First-principles data

| compound | case | method | remark | result |
|---|---|---|---|---|
| Ge dangling bond (backed by two Si and one Ge) with added H near the interface of SiO2 on relaxed Si0.25Ge0.75(001) | at a depth of 1.4 Å in the Si0.25Ge0.75 from interface 1 | HSE06 hybrid DFT | one site in one model | net spin moment (charge state 0) 0.00 μB |
| bare Al(111) | recoil ejection of Al from the surface, kick 25° from the outward normal at a random open azimuth to the Al atom, which has 9 Al-Al bonds to the surface and is outermost, 0.83 nm² cell at 0 K | r2SCAN molecular dynamics | this method missed its lab check on differences between elements' cohesive energies | threshold recoil energy 5.15 eV; ratio of the threshold recoil energy to the frozen-atom removal energy 1.23 |